Computed values

r2SCAN meta-GGA predicts that Ta occupying a Sc site at the coincidence-site-lattice Σ3 (112)[1-10] symmetric tilt boundary in L1_2 Al3Sc (most stable site, one solute atom per 1.64 nm²) has a shortest Ta–Al interatomic distance involving the solute of 2.73 Å, a Bader charge of solute Ta of -1.07 e and an atomic volume of the Ta solute (Voronoi) of 16.1 Å³.
r2SCAN meta-GGA predicts that Ir-site Ta at the [1-10] symmetric tilt Σ3 (112) grain boundary in CsCl-type IrAl (most stable site, one solute atom per 0.88 nm²) has a shortest Ta–Al interatomic distance involving the solute of 2.61 Å, a shortest Ta–Ir interatomic distance involving the solute of 2.88 Å, a Hirshfeld magnetic moment of the tantalum solute of 0.00 Bohr magnetons and an atomic volume of the Ta solute (Voronoi) of 14.8 Å³.